First-principles data

When Al2CuRh in P4/mmm is calculated with DFT-r2SCAN, the calculated density is 6.99 g/cm³, the decomposition energy ΔE_d (compound minus competing phases) is 56 meV atom⁻¹, the cohesive energy is 4.83 eV per atom and the density of states at the Fermi level is 0.27 per eV per atom.